Q: What does r2SCAN give for Heusler Rh2MnGe in Fm-3m?
A: The volume per atom is 13.8 A^3/atom.

Q: What does r2SCAN+rVV10 give for Ag3Au5 in Cmmm?
A: The volume per atom is 17.1 A^3/atom.

Q: What does r2SCAN give for intermetallic Ir5Sn7 in I4mm?
A: The volume per atom is 19.9 A^3/atom.

Task: estimate the r2SCAN result for lanthanum aluminum telluride (La3AlTe6) in Cmc2_1.
Answer: volume per atom 36.5 A^3/atom